Calculated properties

## rhombohedral ordered In0.25Al0.75N (space group R3m)
SevenNet-0 (machine-learned potential) results
E_form: -0.97 eV/atom

## monoclinic ordered Ga0.7Al0.3 (space group C2/m)
SOGGA results
remark: doubtful: it includes the strain energy of another functional's geometry
E_form: 0.00 eV/atom

## BaHfSe3 (space group Cmcm)
r2SCAN+SOC results
remark: doubtful: it includes the strain energy of another functional's geometry
E_form: -1.84 eV/atom

## tetragonal AlBa2Zn7 (space group P-4m2)
optB88-vdW results
remark: doubtful: it includes the strain energy of another functional's geometry
E_form: -0.27 eV/atom

## In3AsSb2 (space group Cmc21)
OFR2 results
remark: doubtful: it includes the strain energy of another functional's geometry
E_form: -0.06 eV/atom

## Co12HfTiSi8 (space group P-6m2)
r2SCAN+rVV10 results
E_form: -0.50 eV/atom

## Zr4GaSi (space group I422)
r2SCAN+SOC results
E_form: -0.69 eV/atom

## orthorhombic BC3Hf2 (space group Imm2)
DFT-r2SCAN results
E_form: -0.18 eV/atom